Simulation summary

DFT (r2SCAN) run on orthorhombic CrOs₃ in Pmmn finished: volume per atom = 13.4 Å3/atom
DFT (PBEsol) run on tetragonal Cs₂TlCl₅ in I4mm finished: bulk modulus B_0 = 10 GPa
hybrid DFT (HSE06) run on hexagonal MnP₂ (manganese diphosphide) in P6/mmm (remark: not the ground state) finished: net spin moment = 0.00 μB/atom
MACE-MPA-0 (machine-learned potential) run on orthorhombic USb₂ (uranium diantimonide) in Pnma (remark: without LO-TO splitting) finished: highest phonon wavenumber at q = 0 (without LO–TO splitting) = 143 1/cm